Simulation summary

compound, case, theory, remark, defect charge stable across the Si bandgap [e]
"Si(001)/SiO2 interface, model 3", "Si dangling bond (backed by three Si, a centre of the Pb family) with added OH near the interface, 0.9 Å into the Si from interface 1", TASK, one site in one model; shallow levels aren't counted; a lower structure may be missing; includes a wider rearrangement of the stack, 0.00
regular Si atom (as a self-trapping site) near the interface of HfO2/nitrided SiO2 on Si(001), "2.9 Å into the amorphous SiO2 from interface 3, the second interface of SiO2 with HfO2, at a site bonded to 4 O", DFT-HSE06, one site in one model; shallow levels aren't counted, 0.00